crystal; space group; method; result
CsKTl2Cl8; I-4; r²SCAN+rVV10; "calculated min. direct gap 2.86 eV; calculated fundamental gap including spin–orbit effects 2.85 eV"
In2SiSe3; P-1; r²SCAN+rVV10; "mean Bader atomic volume of indium 29.0 Å³; mean Bader atomic volume of silicon 8.2 Å³; mean Bader atomic volume of selenium 33.1 Å³"